rhombohedral Ge2Si3Sn2 [R3m, rhombohedral] by GGA-PBEsol → energy of formation 0.1 eV per atom
n-butane (C4H10), P = 4 GPa by HISS → theoretical band gap 9.9 eV
orthorhombic hafnium monosilicide [Cmmm, orthorhombic] by optB88-vdW → energy of formation -0.4 eV per atom [experimental value: HfSi (Pnma): formation enthalpy = -142 kJ/mol, or -0.737 eV/atom (298 K)]
monoclinic C14H8Se2 [P21/c, monoclinic], biaxial ε∥ = +1%, (100) plane by rVV10 → mean electron mass 2.11 electron masses
hexagonal La3Mg3PdPt2 [P-62m, hexagonal] by r²SCAN → energy of formation -0.9 eV per atom
Ba3P2O2Se6 [P-3m1], on the lattice of Ba3P2O2S6 by r²SCAN (remark: doubtful) → hole mass (harmonic mean over directions) 0.516 m_e
trigonal C2NbSi [P3m1, trigonal] by r²SCAN → density 4.894 g/cm³, mean distance to the nearest neighbour 1.960 Å, lattice constant a 3.223 Å, lattice constant c 27.35 Å, mean distance from the Nb site to its 4 nearest neighbours 2.078 Å
LaFe4Al8 [I4/mmm], -2.25% biaxial strain in the (001) plane by GGA-PBEsol → volume 14 Å³ per atom
monoclinic BaLiSe3Y [P21/m, monoclinic] by evGW0@r²SCAN → theoretical smallest direct gap 2.762 eV
rhombohedral AlGa4P5 [R3m, rhombohedral] by DFT-LDA → mean electron mass 0.34 electron masses
rhombohedral Cr3Ge2W3 [R32, rhombohedral] by r²SCAN+rVV10 → density of states within about 0.2 eV of the Fermi level 0.611 states/eV per atom
orthorhombic S2TeY2 [Immm, orthorhombic] by rev-vdW-DF2 → theoretical smallest direct gap 1.901 eV